Compound & Case & Functional & Remark & Fluorine 1s ionisation energy referred to the adsorbate-free surface's vacuum level after calibration against a single measured line [eV] \\
\hline
non-crystalline SiO2 carrying 4.1 OH per nm² of surface & F atom (in a molecule with no bond to the surface; bonded to C; one of 3 alike) of intact adsorbed CF3COOH, coverage 0.69 per nm² & HSE06 ΔSCF on r2SCAN+rVV10 geometries & its lab check passed, but had no case like this; one small patch, and a learned potential made the glass; the surface is metastable, as it has a lower form & 693.83 \\
non-crystalline HfO2 carrying 6.7 OH per nm² of surface & F atom (bonded to Cl; one of 2 alike) of intact adsorbed ClF3, coverage 0.84 per nm² & r2SCAN ΔSCF on r2SCAN+rVV10 geometries & its lab check passed, but had no case like this; one small patch, and a learned potential made the glass; at best metastable, as a reacted form is lower; less sure, as electrons probably drifted into a level that the hole pulls down & 688.56 \\